First-principles data

With HSE06, changed by as much as spin-orbit coupling changes PBE's, we obtain for Rb2GeTeO6 in R3 (gap: HSE06, wavelength: 589, thickness: 500) a computed band gap with spin-orbit coupling of 4.58 eV. With HSE06 hybrid DFT, we obtain for TlCu4Ga3Cl16 in Cc a computed band gap with spin-orbit coupling of 1.86 eV. With r2SCAN's bands with HSE06's correction to the gap (with spin-orbit coupling), we obtain for Be3Te2Se in Cmc21 (temperature: 300, carriers: holes, doping: 19) a computed band gap with spin-orbit coupling of 2.97 eV. Calculations on anti-CdCl2-type cesium oxide in R-3m (gap: HSE06, wavelength: 589, thickness: 500) with HSE06, changed by as much as spin-orbit coupling changes PBE's yield a computed band gap with spin-orbit coupling of 2.26 eV. As measured, Cs2O (R-3m) has a band gap of 2.0 eV (approximate).